First-principles data

| formula | space group | functional | remark | enthalpy of formation [eV/atom] |
|---|---|---|---|---|
| AsNb4O16Sb3 | P1 | DFT (LDA) | doubtful: it includes the strain energy of another functional's geometry | -2.44 |
| AlAuCs2H6 | Cm | rev-vdW-DF2 | doubtful: it includes the strain energy of another functional's geometry | -0.25 |
| Hg5SSeTe3 | R3m | DFT (r2SCAN) | - | -0.19 |
| K2CdSnBi2 | P3m1 | PBEsol+D3(BJ) | - | -0.18 |
| MgHg3Se3Te | Pmm2 | DFT (r2SCAN) | - | -0.52 |
| S7SeW4 | Cm | DFT (r2SCAN) | doubtful: it includes the strain energy of another functional's geometry | -0.89 |
| CGe5Si2 | P3m1 | LAK | - | 0.32 |
| As2Ba2CuLi | P-6m2 | hybrid DFT (HSE06) | doubtful: it includes the strain energy of another functional's geometry | -1.03 |